Simulation summary

Calculations on Sr on Zn's site in zinc-blende ZnS (F-43m) with r2SCAN with HSE06 band edges (remark: a further charge may be stable) yield a stable dopant charge state q (the only one) of 0.00 e.
With GGA-PBEsol, we obtain for the band of the wag of NH2 bonded to Si (3 modes per cell) at the reacting site before the step N-H* + SiMe3(NMe2) → N-SiMe3* + HNMe2 on Si(100)-2×1 saturated with one NH₂ and one H per dimer (NH₂ groups aligned on one side of the row) (A_cell = 1.2 nm²) (remark: not checked against measurements) a per-cell infrared absorption intensity for light polarized normal to the surface of 150 km/mol.